Ti2CoPt9 (No. 123) / r2SCAN / field gradient Vzz (Ti): 0.37 ×10²¹ V/m² / field gradient's asymmetry (Ti): 0.08 / quadrupole coupling size (Ti): 2.22 MHz / highest NQR line (Ti): 0.476 MHz / field gradient Vzz (Co): -2.83 ×10²¹ V/m² / field gradient's asymmetry (Co): 0.81
Ba2Mg4InGe3 (P-4m2) / r2SCAN / field gradient Vzz (Ba): 4.66 ×10²¹ V/m² / field gradient's asymmetry (Ba): 0.62 / quadrupole coupling size (Ba): 26.6 MHz / highest NQR line (Ba): 14.1 MHz / field gradient Vzz (In): -22.7 ×10²¹ V/m² / field gradient's asymmetry (In): 0.00
elpasolite Cs2LiCeBr6 / r²SCAN+U / field gradient Vzz (Cs): 0.00 ×10²¹ V/m² / field gradient Vzz (Li): 0.00 ×10²¹ V/m² / field gradient Vzz (Ce): 0.00 ×10²¹ V/m² / field gradient Vzz (Br): 7.30 ×10²¹ V/m² / field gradient's asymmetry (Br): 0.00 / quadrupole coupling size (Br): 54.5 MHz
C12H24CaCl2N6O7 (C2) / r²SCAN+rVV10 / field gradient Vzz (Ca): -1.61 ×10²¹ V/m² / field gradient's asymmetry (Ca): 0.18 / quadrupole coupling size (Ca): 1.59 MHz / highest NQR line (Ca): 0.339 MHz / field gradient Vzz (Cl): -2.37 ×10²¹ V/m² / field gradient's asymmetry (Cl): 0.90
CaScIn4O8 (No. 160) / r2SCAN / field gradient Vzz (Ca): 0.48 ×10²¹ V/m² / field gradient's asymmetry (Ca): 0.00 / quadrupole coupling size (Ca): 0.470 MHz / highest NQR line (Ca): 0.101 MHz / field gradient Vzz (Sc): -2.06 ×10²¹ V/m² / field gradient's asymmetry (Sc): 0.00
ScZr2N2 (No. 71) / r2SCAN / field gradient Vzz (Sc): 3.23 ×10²¹ V/m² / field gradient's asymmetry (Sc): 0.36 / quadrupole coupling size (Sc): 17.2 MHz / highest NQR line (Sc): 3.64 MHz / field gradient Vzz (Zr): -5.33 ×10²¹ V/m² / field gradient's asymmetry (Zr): 0.34
Ag2(PF6)F2 (No. 164) / r2SCAN / field gradient Vzz (Ag): 0.75 ×10²¹ V/m² / field gradient's asymmetry (Ag): 0.03 / field gradient Vzz (P): 0.22 ×10²¹ V/m² / field gradient's asymmetry (P): 0.02
SrAg2SnF8 (No. 10) / r2SCAN / field gradient Vzz (Ag): 9.23 ×10²¹ V/m² / field gradient's asymmetry (Ag): 0.03 / field gradient Vzz (Sr): -7.68 ×10²¹ V/m² / field gradient's asymmetry (Sr): 0.38 / quadrupole coupling size (Sr): 56.6 MHz / highest NQR line (Sr): 9.32 MHz